First-principles data

formula & space group & functional & remark & alloy formation enthalpy from the I4/mmm parent compounds YSc$_{3}$N$_{4}$ and YAl$_{3}$N$_{4}$ [meV per atom] \\
\hline
YScAl$_{2}$N$_{4}$ & I$\bar{4}$m2, no. 119 & RPBE & doubtful: it includes the strain energy of another functional's geometry & 10.14 \\